Calculated properties

r²SCAN+rVV10 gives the etch step (*Si)2Si(OH)2 + H2O(g) + H2O(g) → (*Si)Si(OH)3 + *SiH + H2O(g) (H2O breaking the Si-Si back bond, with a second H2O as the proton's relay; once the site has reacted with 1 H2O) on Si(111) terminated with one H per outermost Si atom (1.15 nm² cell) (remark: this method missed its lab check on barriers; a higher saddle may lie on the way; other bonds change too) an activation energy from an intermediate of 1.72 eV, a transition-state energy vs. reactants at infinite separation of 0.42 eV and a reverse activation energy from an intermediate of 1.54 eV. ωB97M-V//r²SCAN+rVV10 gives the reaction O-H* + SiMe3(OMe) → O-SiMe3* + MeOH (first ligand exchange) on hydroxylated α-cristobalite SiO<sub>2</sub>(101) with 4.9 single silanols per nm² (1.63 nm² cell) (remark: r2SCAN+rVV10 missed its lab check on barriers) an activation energy with respect to the adsorbed reactant of 1.28 eV, a saddle-point energy relative to the separated reactants of 0.45 eV and a backward barrier from the adsorbed products of 1.72 eV.